At the LAK on r2SCAN geometries level, a Ga atom (bonded to 5 O; to 4 O without the defect; 2.50 Å from the defect) at an O vacancy (charge +2; the missing O was bonded to 3 Ga; nearest metals Ga at 2.2 Å, Ga at 2.5 Å, Ga at 2.5 Å, Ga at 3.0 Å and Ga at 3.6 Å) in amorphous Ga2O3 (a-Ga2O3) (remark: such values missed their lab check; a learned potential made the glass) shows a ⁷¹Ga quadrupolar coupling constant C_Q of -25.1 MHz.
According to r²SCAN, a Ga atom (bonded to 6 O; to 5 O without the defect; 3.27 Å from the defect) at an O vacancy holding one H (charge -1; as H on metal; the missing O was bonded to 3 Ga; nearest metals Ga at 1.9 Å, Ga at 2.1 Å, Ga at 2.2 Å, Ga at 3.2 Å and Ga at 3.3 Å) in amorphous In-Ga mixed oxide with a molar In-to-Ga ratio of 1:5 (remark: such values missed their lab check; a learned potential made the glass; metals trap two of the electrons, and in HSE06 such forms are almost never as stable as charge +1) has a ⁷¹Ga quadrupolar coupling constant C_Q of -14.5 MHz and an electric field gradient asymmetry parameter of 0.73.